DFT results

With HSE06@PBE, we obtain for trigonal Al2InN3 (P-3m1) ((0001) in-plane biaxial strain of +1%) a calculated electronic band gap of 3.4 eV.
Calculations on hexagonal RbSr2AsI2 (P-6m2) with DFT-PBE yield a me* of 0.21 m0.
Calculations on monoclinic PdCo3GeSi3 (Pm) with DFT-PBEsol yield a cell volume per atom of 12 Å³/atom.
With SevenNet-0 (machine-learned potential), we obtain for Ni3Fe (R-3m) (-2% biaxial strain in the (0001) plane) a total energy per atom referenced to zero strain of 6.274 meV/atom and a direction-averaged in-plane stress σip (positive for tension) of -4.902 GPa.
Calculations on D022 VAl3 with PW91 yield an avg. Fermi velocity vF of 2.111 10⁵ m/s.
With PBE+U, we obtain for monoclinic Mn3Nb4O13 (Cm) a magnetization M of 0.2 μ_B/atom.
Calculations on demicheleite-(Br) (BiSBr) (Pnma) with DFT (LDA) yield a me* of 0.38 m0.
Calculations on BeGeP2 (I-42d) with PET-OMat-S (machine-learned potential) (remark: without LO-TO splitting) yield a highest Γ-point phonon frequency of 600 cm⁻¹.
Calculations on orthorhombic Sb2Se3 (Pnma) (+2% biaxial strain in the (100) plane) with HSE06@PBE yield a calculated electronic band gap of 1.4 eV. Experimentally, unstrained Sb2Se3 (orthorhombic, Pnma) has a band gap of 1.2 eV.
With DFT (r2SCAN), we obtain for cubic Li3Ge (Fm-3m) (remark: without LO-TO splitting) a highest Γ-point phonon frequency of 393 cm⁻¹.
Calculations on monoclinic HfSnSe4 (C2/m) ((100) in-plane biaxial strain of +1.2%) with PBE+D3(BJ) yield a total energy per atom referenced to zero strain of 2.619 meV/atom and a direction-averaged in-plane stress σip (positive for tension) of 1.425 GPa.
Calculations on Ni3Ag3Sn2 (Pmm2) with DFT-PBEsol yield an E_form of 0.0 eV/atom.